aqueous species Ru(CH₂N₅)(H₂O)₅⁺, octahedral, singlet, ligand bound by 1 ring N; ligand, in any protonation state: 5-aminotetrazolate / ωB97M-V/SMD//B3LYP-D4 with no outer waters / Wiberg bond order of the Ru–N(ring) bond: 0.51 / lowest Ru–H2O bond order (Wiberg): 0.22 / largest Ru–O(water) Wiberg bond index: 0.29
[Ru(C₃H₄N₂)(H₂O)₅]2+ in water, octahedral, singlet, ligand bound by 1 ring N, protonated at ring N; ligand, in any protonation state: imidazole / ωB97M-V/SMD//B3LYP-D4 with no outer waters / Wiberg bond order of the Ru–N(ring) bond: 0.47 / lowest Ru–H2O bond order (Wiberg): 0.23 / largest Ru–O(water) Wiberg bond index: 0.29
[Ru(C₆H₅N₃)(H₂O)₅]³⁺ dissolved in water, octahedral, doublet, ligand bound by 1 ring N, protonated at ring N; ligand, in any protonation state: benzotriazole / ωB97M-V/SMD//B3LYP-D4 with no outer waters / Wiberg bond order of the Ru–N(ring) bond: 0.52 / lowest Ru–H2O bond order (Wiberg): 0.33 / largest Ru–O(water) Wiberg bond index: 0.40
aqueous [Ru(C3H4N2)(OH)(H2O)4]²⁺, octahedral, doublet, ligand bound by 1 ring N, protonated at ring N; ligand, in any protonation state: imidazole / ωB97M-V/SMD//B3LYP-D4 with no outer waters / Wiberg bond order of the Ru–N(ring) bond: 0.48 / Ru–hydroxido Wiberg BO: 0.80 / lowest Ru–H2O bond order (Wiberg): 0.25 / largest Ru–O(water) Wiberg bond index: 0.36